Simulation summary

When LaBaTe2 (No. 166) is calculated with r2SCAN+rVV10, the elastic constant (C11) is 74.9 GPa, the elastic constant (C12) is 22.4 GPa, the elastic constant (C13) is 36.7 GPa, the elastic constant (C33) is 64.7 GPa, the elastic constant (C44) is 39.7 GPa and the elastic constant (C14) is 18.9 GPa.
When BeCuCsS2 (No. 67) is calculated with r²SCAN, the field gradient Vzz (Cs) is 4.45 ×10²¹ V/m², the field gradient's asymmetry (Cs) is 0.94, the quadrupole coupling size (Cs) is 0.369 MHz, the highest NQR line (Cs) is 0.072 MHz, the field gradient Vzz (Cu) is -10.7 ×10²¹ V/m² and the field gradient's asymmetry (Cu) is 0.28.
When V3InBa2O11 (No. 14) is calculated with r²SCAN, the mean Bader charge (Ba) is 1.68 e, the mean Bader charge (In) is 2.05 e, the mean Bader charge (V) is 2.24 e and the mean Bader charge (O) is -1.10 e.
We ran r2SCAN+rVV10 on PaIn2TlCl8 (No. 10) and found that its hole mass (at 3° from the normal to the ab plane) is 3.1 m_e, its hole mass (along b) is 5.7 m_e and its hole mass (at 3° from a) is 20 m_e.
We ran r²SCAN on NiFeMo (No. 12) and found that its energy of formation is 0.12 eV/atom.
We ran r2SCAN+rVV10 on HfTe2S6 (No. 12) and found that its density is 4.75 g/cm³.
When Ba4CeZr3O12 (Im-3m) is calculated with r²SCAN, the electron density of states mass is 17 m_e, the effective density of conduction states at 300 K is 1.8e+21 per cm³, the distance to the next conduction band is 0.30 eV, the hole mass is 2.4 m_e, the hole density of states mass is 14 m_e and the effective density of valence states at 300 K is 1.4e+21 per cm³.
We ran r²SCAN on La5Ga2Sn5 (C2/m) and found that its permittivity at 633 nm (ε1) is 1.5 and its permittivity at 633 nm (ε2) is 19.
When RuWTa2 (No. 225) is calculated with r²SCAN, the volume is 16.2 Å³/atom.
We ran r²SCAN on SnAu2MgBa (No. 119) and found that its nearest neighbours (Au–Sn) is 2.79 Å, its nearest neighbours (Mg–Au) is 2.79 Å and its nearest neighbours (Ba–Au) is 3.57 Å.
When CrNiRbF6 (No. 149) is calculated with r2SCAN+U, the effective density of valence states at 300 K is 1.8e+21 per cm³, the distance to the next valence band of its spin is 0.01 eV and the distance to the valence top of the other spin is 1.09 eV.
When defect chalcopyrite ZnGa2S4 (I-4) is calculated with r2SCAN shifted to the HSE06 gap, the onset of direct absorption at 1 per μm is 3.57 eV, the computed onset above band gap is 0.02 eV, the onset of direct absorption at 10 per μm is 4.34 eV, the direct absorption at 589 nm is 0.00 per μm and the efficiency of an ideal solar cell 0.5 μm thick by direct absorption is 1.0 %.
When NbMg2N3 (No. 36) is calculated with HSE, the computed least direct gap is 3.96 eV and the computed band gap with spin-orbit coupling is 3.79 eV.
We ran r2SCAN+rVV10 on C6H10CuN8O6 (No. 2) and found that its mean electron mass is 32.00 m_e.
When Pt2Ca3As4 (No. 12) is calculated with r²SCAN, the interband ε2 (3 eV) is 12 and the interband ε2 (5 eV) is 6.6.
We ran r2SCAN+U on FeGeF6 (No. 2) and found that its elastic constant (C24) is 26.8 GPa, its elastic constant (C25) is -2.7 GPa, its elastic constant (C26) is -9.9 GPa, its elastic constant (C34) is -2.2 GPa, its elastic constant (C35) is 2.4 GPa and its elastic constant (C36) is -3.0 GPa.